{"compound": "Mg₂Hg₄S₂TeSe₃", "space_group": "P1", "method": "DFT (PBEsol)", "volume [Å³/atom]": 27.6}
{"compound": "LaOH", "space_group": "F4̄3m", "method": "SevenNet-l3i5 (machine-learned potential)", "volume [Å³/atom]": 15.3}